Calculated properties

Crystal  Case  Functional  Ni-Cl distance (bond that the reaction breaks) [Å]  Ni-Cl Mayer bond order (bond that the reaction breaks)  Si-Si distance (bond that the reaction breaks) [Å]  Si-Si Mayer bond order (bond that the reaction breaks)  Ni-Si distance (bond that the reaction forms) [Å]  Ni-Si Mayer bond order (bond that the reaction forms)
the reactant complex of the gas-phase silylation NiCl2 + Si2Cl6 → Ni(SiCl3)Cl + SiCl4  triplet  ωB97X-D3(BJ)  2.20  0.77  2.33  0.89  3.41  0.02